DFT results

tetragonal AgAuIn2Sn2 (P-4m2); RPA@r²SCAN; energy of mixing from AgInSn and AuInSn in the F-43m structure: 6.629 meV/atom